Calculated properties

anatase TiO2, nearest-neighbor Al_Ti–H_i pair, charge +1, spin 1/2, about Cs symmetry, nucleus: Al with 6 O at 1.84 to 1.98 Å, part of the defect, 1.92 Å from the atom with the most spin by DD-PBE0 on HSE06 geometries (remark: a lower, rearranged state exists; the isotropic part lacks core polarization) -> ²⁷Al isotropic hyperfine coupling constant -19.3 MHz, ²⁷Al anisotropic hyperfine constant b (A∥ = a + 2b) 1.12 MHz
wurtzite AlN (P63mc, #186), Zn_Al center, charge 0, spin 1/2, about C3v symmetry, nucleus: Al with 4 N at 1.89 to 1.90 Å, 2.89 Å from the atom with the most spin by DD-PBE0 on HSE06 geometries (remark: the isotropic part lacks core polarization) -> ²⁷Al isotropic hyperfine coupling constant 6.57 MHz, ²⁷Al anisotropic hyperfine constant b (A∥ = a + 2b) 0.40 MHz
sapphire (Al2O3), nearest-neighbor Cl_O–Ge_Al pair, charge -1, spin 1/2, about C1 symmetry, nucleus: Al with 5 O at 1.80 to 1.99 Å and 1 Cl at 2.12 Å, 4.4 Å from the atom with the most spin by r²SCAN on HSE06 geometries (remark: the isotropic part lacks core polarization) -> ²⁷Al isotropic hyperfine coupling constant 15.9 MHz, ²⁷Al anisotropic hyperfine constant b (A∥ = a + 2b) 1.18 MHz
zircon-type HfSiO4, nearest-neighbor Al_Si–B_Si pair, charge -1, spin 1/2, about Cs symmetry, nucleus: Al with 4 O at 1.72 to 1.73 Å, part of the defect, 3.2 Å from the atom with the most spin by r²SCAN on HSE06 geometries (remark: the isotropic part lacks core polarization) -> ²⁷Al isotropic hyperfine coupling constant -2.40 MHz, ²⁷Al anisotropic hyperfine constant b (A∥ = a + 2b) 0.41 MHz
quartz-type GeO2, nearest-neighbor Al_Ge–F_O pair, charge -1, spin 1/2, about C1 symmetry, nucleus: Al with 3 O at 1.72 to 1.74 Å and 1 F at 1.73 Å, part of the defect, 3.28 Å from the atom with the most spin by DD-PBE0 on HSE06 geometries (remark: this charge is never the stable one; the isotropic part lacks core polarization) -> ²⁷Al isotropic hyperfine coupling constant -0.26 MHz, ²⁷Al anisotropic hyperfine constant b (A∥ = a + 2b) 0.66 MHz